DFT results

interstitial H in amorphous In-Ga-Sn oxide (In:Ga:Sn = 4:1:1), mean over sites; DFT-r2SCAN (remark: a learned potential made the glass; not checked against measurements; leaves out levels buried in the valence band, so may be too shallow; some of its traps are shallow in r2SCAN, and may ionise in a larger cell); filled Kohn-Sham defect level relative to the conduction band minimum (charge -1, as a hydroxyl beside two trapped electrons) -0.20 eV